First-principles data

[r2SCAN-D4//PBE0-D3(BJ)] the gas-phase reaction B(NEt2)3 → B(NEt2)2 + NEt2 (remark: not checked against measurements): BDE_298 = 409.5 kJ/mol
[LAK on r2SCAN geometries] amorphous InGaZnO4 (cooled at 3 K/ps), O atom (bonded to 3 In and 1 Ga; 3.90 Å from the defect) at interstitial H (charge -1; as a hydroxyl; nearest metals Ga at 2.4 Å, In at 2.5 Å, In at 2.8 Å, In at 3.2 Å and Zn at 3.3 Å) (remark: such values missed their lab check; a learned potential made the glass; it may ionize in a larger cell; metals trap two of the electrons, and in HSE06 such forms are almost never as stable as charge +1; includes a lasting rearrangement of the glass): oxygen-17 quadrupolar coupling C_Q = 2.60 MHz
[r2SCAN ΔSCF on r2SCAN+rVV10 geometries] (-111)-oriented monoclinic HfO2 after surface hydroxylation (2.3 × 10¹⁴ terminal and 2.3 × 10¹⁴ bridging OH groups/cm²), O atom (in C5H6HfO; bonded to H and Hf, and to Hf of the surface) of the adsorbed product of the step (O)2Hf(C5H5)(NMe2)* + H2O → (O)2Hf(C5H5)(OH)* + HNMe2 (earlier: HfCp(NMe2)3 binds at O-H and loses NMe2 as HNMe2, then the grafted group loses NMe2 as HNMe2 to another O-H), coverage = 0.76/nm2 (remark: its lab check passed, but had no case like this; the product may have lower forms): BE(O 1s) relative to E_vac of the surface prior to adsorption (single-line experimental calibration) = 536.55 eV, XPS chemical shift of O 1s from the substrate component = 1.34 eV, O 1s CLS in the initial-state approximation, relative to the substrate peak = 0.29 eV, final-state contribution to the O 1s core-level shift relative to the substrate peak = 1.05 eV
[rev-vdW-DF2] H-transfer step from adsorbed NH2N to the Ru(10-15) surface, NH2N* → NHN* + H* (remark: this method missed its lab check): E_TS − E_IS, with the adsorbed reactant as initial state = 0.67 eV
[r2SCAN] Cl at the Σ13 (431)[-111] symmetric tilt grain boundary in bcc Mo, substituting for Mo 1.4 Å from the boundary plane, one solute atom per 1.01 nm² (remark: this method missed its lab check; the solute relaxes over 1 Å off that site): dopant or impurity segregation energy, bulk Mo substitutional site as zero (negative if trapped) = -1.49 eV
[r2SCAN+rVV10] SiO2(101) surface in the α-cristobalite phase with a silanol number of 4.9 OH/nm² (single silanols), etch step (*O)3Si(CH3) + HF(g) → (*O)2SiF(CH3) + *OH (HF breaking the Si-O back bond), 1.63 nm² supercell: highest occupied level of the slab relative to the vacuum level before reaction = -7.98 eV, pre-reaction lowest unoccupied energy level of the slab with respect to vacuum = -1.35 eV, difference in outward supercell dipole between the transition state and the starting surface (TS minus surface) = -0.12 e Å
[transition-state theory on rev-vdW-DF2//r2SCAN+rVV10] amorphous Al2O3 with 7.2 OH per nm², carrying the product of O-H* + Mo(NtBu)2(NMe2)2 → O-Mo(NtBu)2(NMe2)* + HNMe2, H2 adsorbed, 2.22 nm² cell (remark: not checked against measurements; one patch of a glass that a learned potential made; the precursor's own reaction is doubtful; the slab has a lower form): log10[k_des,mol (s⁻¹)] at 350 °C = 13.1, log10[k_des,mol (s⁻¹)] at 450 °C = 13.0
[r2SCAN+rVV10] clean, 2×1-reconstructed (001) face of silicon, band of the Si-H stretch of SiH bonded to three Si (one mode per cell) at the reacting site after the step Si2H6(g) → Si2H5* + H* (at neighbouring atoms of two dimers in one row (bare Si and bare Ge)), 2.4 nm² supercell (remark: not checked against measurements; this method's intensities are noisy on Si and Ge, and weak ones by twofold or more; the product may have lower forms): surface-normal component of the infrared intensity per cell = 12 km/mol